La3PSe2 (space group C2/m), (010) surface, 19.1 Å film; DFT (r2SCAN); mean NN distance: 2.971 Å; slab thickness between the outermost nuclei: 17.20 Å; shortest nearest-neighbor distance: 2.913 Å
Sc5Pb3 (space group P63/mcm), Bi substituting for Pb, 1 in 12; PET-OMAD-S (machine-learned potential); ΔE_sub: -0.38 eV
LaZn3Al (space group No. 107), (100) face, 8.6 Å film; MS0; density of states within about 0.2 eV of the Fermi energy: 0.540 states/eV per atom
Ti2WCu (space group No. 123), neutral Ti_Cu, 32-atom cell; r2SCAN+rVV10; density of states within about 0.4 eV of the Fermi energy: 0.957 states/eV per atom